Computed values

AM05 gives Na2H2Te (space group C2/c) (remark: doubtful) a direction-averaged hole mass mh (harmonic mean) of 1.369 m_e.
SevenNet-0 (machine-learned potential) gives BaCeAuTe3 (space group Cmcm, orthorhombic) a volume per atom of 34 Å³ per atom.
r2SCAN predicts that Ge2Bi2Te5 (space group Cm) (-0.8% biaxial strain in the (100) plane) has a volume per atom of 33 Å³ per atom.
rMS-RPBEl gives Ca3Ag2Ga (space group P4/mmm, tetragonal) a heat of formation of -0.3 eV/atom.
PBEsol predicts that MnFePtNi9 (space group P4mm) (-3.6% biaxial strain in the (001) plane) has a unit-cell parameter a of 3.410 Å, a cell length c of 11.02 Å, a crystallographic density Dx of 10.81 g/cm^3, a mean nearest-neighbour distance of 2.411 Å, a shortest center-to-vertex distance in the Ni coordination polyhedron of 2.411 Å and a longest Ni–neighbour distance in the first coordination sphere of 2.573 Å.
rev-vdW-DF2 predicts that SbOBr (antimony oxybromide) (space group P4/nmm, tetragonal) has a me* of 0.39 m_e.
SevenNet-0 (machine-learned potential) predicts that Nb2Co3Mo (space group R-3m, rhombohedral) has a bulk modulus B0 of 219 GPa.
HSE06 predicts that InS (indium monosulfide) (space group Pnnm, orthorhombic) (under uniaxial strain of -1.5% in the [100] direction) has a me* of 0.41 m_e. Measurements on unstrained InS (orthorhombic, Pnnm) find an electron mass of 0.4 m_e.
PBEsol predicts that ScNbMnFe (space group P42/mmc, tetragonal) has a heat of formation of -0.1 eV/atom.
PET-OMat-S+D3(BJ) (machine-learned potential) gives Bi2S2Se (space group R-3m, rhombohedral) a volume per atom of 27 Å³ per atom.
HSE06 gives ThPb (space group Pm-3m) an electronic density of states near the Fermi level (within about 0.2 eV) of 1.431 states/eV per atom.
PBEsol gives Ti3Ni5Al4 (space group Pmm2, orthorhombic) a volume per atom of 13 Å³ per atom.